crystal & symmetry & case & method & remark & result \\
\hline
tetragonal BiInNi$_{2}$Hf$_{2}$ & I$\bar{4}$2d & - & r2SCAN & - & bulk modulus 127 GPa \\
tetragonal Ag$_{2}$RaGeS$_{4}$ & I$\bar{4}$2m & - & r2SCAN & - & energy above hull 0.0 meV/atom; cohesive energy 3.77 eV/atom; density 5.45 g/cm³; formation energy with spin-orbit coupling -0.903 eV/atom \\
orthorhombic Zn$_{3}$Y$_{3}$Ge$_{2}$ & Cmcm & - & r2SCAN & - & states at the Fermi level 0.43 per eV per atom \\
orthorhombic Sn$_{4}$PdRuCa$_{2}$ & Amm2 & - & r2SCAN & - & energy of formation -0.56 eV per atom \\
monoclinic ordered RuI$_{1.5}$Br$_{1.5}$ & Pm & - & r²SCAN+rVV10 & - & interband ε2 (3 eV) 6.0; interband ε2 (5 eV) 3.4 \\
hexagonal Zn$_{3}$Ir$_{2}$Ca & P6/mmm & - & r2SCAN & - & states at Fermi level with spin-orbit coupling 0.57 per eV per atom; cohesive energy with spin-orbit coupling 3.63 eV/atom \\
trigonal PtPdIr & P3m1 & - & r2SCAN & - & shear modulus 102 GPa; Young's modulus 273 GPa; Poisson ratio 0.33; density 18.5 g/cm³; hydrostatic bulk modulus 275 GPa; universal anisotropy index 0.40 \\
triclinic V$_{2}$TiLi$_{2}$O$_{6}$ & P$\bar{1}$ & - & r2SCAN & - & mean spins with what they induce (V) 1.88 μB \\
orthorhombic In$_{2}$Pd$_{5}$La & Immm & - & r2SCAN & metallic, and in good metals electrons carry most of the heat & bulk over shear modulus 6.66; longitudinal sound speed 3.72 km/s; transverse sound speed 1.32 km/s; mean sound speed 1.50 km/s; Debye temperature 165 K; minimum lattice thermal conductivity 0.49 W/(m K) \\
monoclinic NiCu$_{6}$Y$_{2}$Ba$_{4}$O$_{15}$ & Cm & - & r²SCAN+U & - & nearest neighbours (Cu–O) 1.82 Å; nearest neighbours (Ni–O) 1.92 Å; nearest neighbours (Y–O) 2.38 Å; nearest neighbours (Ba–O) 2.73 Å \\
rhombohedral Ni$_{9}$Nb$_{2}$Y & R$\bar{3}$m & - & r2SCAN & - & energy of formation -0.24 eV per atom \\
Ac2CuSbS5 & Cmc21 & - & r2SCAN & - & volume 23.8 Å³ per atom \\
Cs2Se5 & C2/m & - & r²SCAN+rVV10 & - & energy above hull 10 meV/atom; cohesive energy 2.89 eV/atom; density 4.68 g/cm³ \\
Mn3B & Cmcm & - & r2SCAN & - & nearest neighbours (Mn–B) 2.15 Å \\
Ti5MnIr6 & Immm & - & r2SCAN & - & sizes of spin moments (with spin-orbit coupling, Mn) 3.80 μB \\
Hf3Co2Ru & P4/mmm & - & r2SCAN & - & calculated band gap with spin-orbit coupling 0.00 eV \\
hexagonal ReAmH$_{9}$ & P6$_{3}$/mmc & - & r2SCAN & - & other spins edge below the valence band top 3.26 eV; other spins edge above the conduction band bottom 0.46 eV \\
monoclinic Tl$_{3}$NaRb$_{2}$Cl$_{6}$ & C2/m & - & r²SCAN+rVV10 & - & field gradient Vzz (Rb) 1.53 ×10²¹ V/m²; field gradient's asymmetry (Rb) 0.74; quadrupole coupling size (Rb) 4.94 MHz; highest NQR line (Rb) 2.69 MHz; field gradient Vzz (Na) 0.50 ×10²¹ V/m²; field gradient's asymmetry (Na) 0.31 \\
monoclinic Sc$_{4}$CPS$_{2}$ & P2/m & - & r2SCAN & - & unscreened plasma energy of free electrons 3.86 eV; least unscreened plasma energy over polarisations 3.60 eV; lowest plasmon 1.20 eV; width of clear window above plasmon 0.32 eV; sunlight absorbed by an opaque piece 62 %; daylight through a 10 nm film 40 % \\
C9H7FeO4 & P-1 & - & r²SCAN+rVV10 & - & elastic constant (C44) 8.3 GPa; elastic constant (C55) 6.8 GPa; elastic constant (C66) 10.0 GPa; elastic constant (C14) -3.6 GPa; elastic constant (C15) 1.0 GPa; elastic constant (C16) -1.1 GPa \\
hexagonal Ga$_{12}$Ni$_{7}$La$_{2}$ & P$\bar{6}$ & - & r2SCAN & - & plasma frequency 3.16 eV; rms Fermi velocity 4.69 ×10⁵ m/s; resistivity times mean free path 24.0 ×10⁻¹⁶ Ω m²; lowest plasma frequency 1.91 eV; highest plasma frequency 4.76 eV; resistivity times mean free path along best axis 11.1 ×10⁻¹⁶ Ω m² \\
orthorhombic In$_{2}$TiMg$_{5}$ & Amm2 & - & r2SCAN & - & energy of formation -0.09 eV per atom \\
TiZnGa2 & P4/mmm & - & r2SCAN & - & colour CIELAB (L*) 78; colour CIELAB (a*) -3; colour CIELAB (b*) 0.00; colour CIELAB (C*) 3 \\
triclinic MgAgBr$_{4}$ & P$\bar{1}$ & - & r²SCAN+rVV10 shifted to the HSE06 gap & - & calculated onset above band gap 0.15 eV; onset of direct absorption at 10 per μm 1.22 eV; direct absorption at 589 nm 10 per μm; efficiency of an ideal solar cell 0.5 μm thick by direct absorption 27.6 % \\
monoclinic La$_{3}$Sb$_{3}$N & C2/m & 121Sb Mössbauer spectroscopy & r²SCAN+rVV10 & - & mean isomer shift against InSb -0.20 mm/s \\
La2GeSe & P4/mmm & - & r²SCAN+rVV10 & - & energy of formation -1.69 eV per atom \\
monoclinic Au$_{2}$Mg$_{3}$Sr$_{2}$ & C2/m & - & r2SCAN & - & interband ε2 (3 eV) 4.6; interband ε2 (5 eV) 3.3 \\
double perovskite ReFeMn$_{2}$O$_{6}$ & - & - & r²SCAN+U & - & mean electron mass 2.50 electron masses \\
C8H8INO & P21/c & - & r²SCAN+rVV10 & - & nearest neighbours (H–N) 1.02 Å; nearest neighbours (C–H) 1.08 Å; nearest neighbours (C–O) 1.23 Å; nearest neighbours (C–C) 1.39 Å; nearest neighbours (C–I) 2.10 Å \\
Ir2CuB & Cmcm & - & r2SCAN & - & unscreened plasma energy of free electrons 5.10 eV; least unscreened plasma energy over polarisations 3.84 eV; lowest plasmon 23.75 eV; sunlight absorbed by an opaque piece 42 %; daylight through a 10 nm film 23 %; width of hyperbolic range 0.00 eV \\
orthorhombic Ti$_{2}$ZrSi & Cmcm & - & r2SCAN & - & states at the Fermi level 0.93 per eV per atom \\
orthorhombic PtCuY$_{2}$Ba$_{2}$O$_{8}$ & Pnma & - & r²SCAN+U & - & energy above hull 0.0 meV/atom; density 7.18 g/cm³; formation energy with spin-orbit coupling -2.645 eV/atom \\